A Na dopant on a Nb site (site 2 of 2) in monoclinic NbTe2 (1 out of 9) was studied in r2SCAN, where its cell length a equals 14.95 angstrom, its cell parameter along the b axis equals 3.776 angstrom, its length of lattice vector c equals 9.546 angstrom, its ⟨d_NN⟩ (dopant site, 6-fold coordination) equals 3.007 angstrom and its relative change in mean atomic volume equals 1.218 %. An Ag dopant on a Zn site (site 3 of 3) in Ca2Zn4AlGe3 (P-4m2) (1 out of 16) was studied in r2SCAN, where its cell length a equals 4.160 angstrom, its length of lattice vector c equals 10.95 angstrom, its ⟨d_NN⟩ (dopant site, 5-fold coordination) equals 2.603 angstrom and its relative change in mean atomic volume equals 0.310 %. Within HSE06, Y2Zr2O7 (C2/m) is found to have a cell length a of 6.888 angstrom, a cell parameter along the b axis of 9.505 angstrom, a length of lattice vector c of 5.561 angstrom, a density ρ of 4.377 g/cm3, a mean NN distance of 2.020 angstrom and a cell angle beta (conventional cell) of 100.2 degrees. Within r2SCAN, a P dopant on an As site in Cu3AsS4 (P-43m) (1 out of 4) is found to have a cell length a of 5.233 angstrom, a ⟨d_NN⟩ (dopant site, 4-fold coordination) of 2.109 angstrom and a relative change in mean atomic volume of -1.317 %. A S dopant on a P site in Ni8In2P (P4/mmm) (1 out of 4) was studied in r2SCAN, where its cell length a equals 3.661 angstrom, its length of lattice vector c equals 10.10 angstrom, its ⟨d_NN⟩ (dopant site, 8-fold coordination) equals 2.223 angstrom and its relative change in mean atomic volume equals -0.006 %. Within PBEsol, pyrite-type PdSe2 is found to have a cell length a of 6.152 angstrom, a density ρ of 7.542 g/cm3, a mean NN distance of 2.488 angstrom and a minimum nearest-neighbour distance of 2.447 angstrom. As measured, PdSe2 (distorted pyrite-type orthorhombic, Pbca) has a density of 6.77 g/cm³. Within r2SCAN, CsIn5S8 (C2/m) is found to have a cell length a of 19.20 angstrom, a cell parameter along the b axis of 3.889 angstrom and a length of lattice vector c of 9.391 angstrom. SrLaZn2Si2 (P-3m1) was studied in r2SCAN, where its cell length a equals 4.235 angstrom, its length of lattice vector c equals 8.954 angstrom, its density ρ equals 4.936 g/cm3, its mean NN distance equals 2.731 angstrom and its minimum nearest-neighbour distance equals 2.445 angstrom. An Ag dopant on a Pt site in FePtCu2 (I-4m2) (1 out of 8) was studied in r2SCAN, where its cell length a equals 3.761 angstrom, its length of lattice vector c equals 7.260 angstrom, its ⟨d_NN⟩ (dopant site, 12-fold coordination) equals 2.649 angstrom and its relative change in mean atomic volume equals 0.402 %. Zr4Ti2NbN7 (R-3m) was studied in r2SCAN, where its cell length a equals 3.158 angstrom and its length of lattice vector c equals 54.14 angstrom. Within r2SCAN, In substituting for Zn in Ag9Zn2Ga (P4/mmm) (1 in 4) (remark: doubtful: the k-mesh, or the interpolation on it, may be too coarse) is found to have a cell length a of 4.104 angstrom and a length of lattice vector c of 12.08 angstrom. A B dopant on a C site (next to 3 Nb and 2 Ta) in TaNbC2 (P-6m2) (1 out of 16) was studied in r2SCAN, where its cell length a equals 3.704 angstrom, its length of lattice vector c equals 4.433 angstrom, its ⟨d_NN⟩ (dopant site, 5-fold coordination) equals 2.207 angstrom and its relative change in mean atomic volume equals 0.560 %.